Simulation summary

## amorphous InGaZnO4, Ga atom (bonded to 4 O; 3.60 Å from the defect) at an O vacancy holding one H (charge +1; as H on metal; the missing O was bonded to 2 In and 1 Zn; nearest metals In at 2.0 Å, In at 2.2 Å, Zn at 2.6 Å, Ga at 3.4 Å and Ga at 3.6 Å)
r²SCAN results
remark: such values missed their lab check; a learned potential made the glass; includes a lasting rearrangement of the glass; the sign means little, as η is near 1
NQCC C_Q for Ga-71: -14.9 MHz
EFG asymmetry parameter η: 0.97